ωB97M-V//r²SCAN+rVV10 run on AlN(10-10) with OH on every surface Al and H on every surface N, one per atom, reaction O-H* + HfCl4 → O-HfCl3* + HCl (first ligand exchange), 0.93 nm² cell (remark: r2SCAN+rVV10 missed its lab check on barriers; a lower path may exist) finished: activation barrier (from the adsorbed state) = 1.46 eV, transition-state energy (relative to the separated reactants) = -1.14 eV